{"compound": "m-ZrO2", "system": "Ta(Zr)-Ga(Zr) complex, charge +1, spin 1/2, about C1 symmetry, nucleus: O with 1 Ga at 1.91 Å and 2 Zr at 2.04 to 2.15 Å, 2.74 Å from the atom with the most spin", "method": "HSE06 hybrid DFT", "remark": "a lower, rearranged state exists", "principal ¹⁷O hyperfine value (smallest in size) [MHz]": -0.09, "principal ¹⁷O hyperfine value (middle in size) [MHz]": 0.11, "principal ¹⁷O hyperfine value (largest in size) [MHz]": -12.1, "core-polarization part of the isotropic ¹⁷O hyperfine coupling [MHz]": 3.05}
{"compound": "alpha-Al2O3", "space_group": "R-3c", "system": "Ca on Al's site next to Hf on Al's site, charge +2, spin 1, about C1 symmetry, nucleus: O with 4 Al at 1.88 to 2.16 Å and 1 O at 2.13 Å, 7.15 Å from the atom with the most spin", "method": "HSE06 hybrid DFT", "principal ¹⁷O hyperfine value (smallest in size) [MHz]": 9.96, "principal ¹⁷O hyperfine value (middle in size) [MHz]": 10.1, "principal ¹⁷O hyperfine value (largest in size) [MHz]": -108, "core-polarization part of the isotropic ¹⁷O hyperfine coupling [MHz]": 33.1}
{"compound": "monoclinic HfO2", "space_group": "P21/c", "system": "F on O's site next to Sc on Hf's site, charge +1, spin 1/2, on the O site with 3 Hf at a mean 2.08 Å, about C1 symmetry, nucleus: O with 1 Sc at 2.16 Å and 2 Hf at 2.17 to 2.23 Å, with the most spin", "method": "HSE06 hybrid DFT", "principal ¹⁷O hyperfine value (smallest in size) [MHz]": 77.5, "principal ¹⁷O hyperfine value (middle in size) [MHz]": 78.1, "principal ¹⁷O hyperfine value (largest in size) [MHz]": -287, "core-polarization part of the isotropic ¹⁷O hyperfine coupling [MHz]": 103}
{"compound": "rutile GeO2", "space_group": "P42/mnm", "system": "Al on Ge's site next to Al on Ge's site, charge 0, spin 1, about Cs symmetry, nucleus: O with 2 Ge at 1.88 Å and 1 Al at 1.89 Å, 2.65 Å from the atom with the most spin, mean of 2 alike", "method": "HSE06 hybrid DFT", "principal ¹⁷O hyperfine value (smallest in size) [MHz]": 0.59, "principal ¹⁷O hyperfine value (middle in size) [MHz]": -2.11, "principal ¹⁷O hyperfine value (largest in size) [MHz]": -10.9, "core-polarization part of the isotropic ¹⁷O hyperfine coupling [MHz]": 3.65}
{"compound": "bixbyite In2O3", "space_group": "Ia-3, cubic", "system": "Zn(In)-N(O) complex, charge -1, spin 1/2, on the In site with 6 O at a mean 2.19 Å, about C1 symmetry, nucleus: O with 4 In at 2.17 to 2.20 Å, 2.8 Å from the atom with the most spin", "method": "HSE06 hybrid DFT", "principal ¹⁷O hyperfine value (smallest in size) [MHz]": -5.85, "principal ¹⁷O hyperfine value (middle in size) [MHz]": -6.30, "principal ¹⁷O hyperfine value (largest in size) [MHz]": -21.0, "core-polarization part of the isotropic ¹⁷O hyperfine coupling [MHz]": 3.75}
{"compound": "α-quartz SiO2", "space_group": "P3221, trigonal", "system": "Na(i)-S(O) complex, charge 0, spin 1/2, about C1 symmetry, nucleus: O with 2 Si at 1.59 to 1.70 Å and 1 Na at 2.17 Å, 1.7 Å from the atom with the most spin", "method": "HSE06 hybrid DFT", "principal ¹⁷O hyperfine value (smallest in size) [MHz]": -27.3, "principal ¹⁷O hyperfine value (middle in size) [MHz]": -27.6, "principal ¹⁷O hyperfine value (largest in size) [MHz]": -34.1, "core-polarization part of the isotropic ¹⁷O hyperfine coupling [MHz]": 1.00}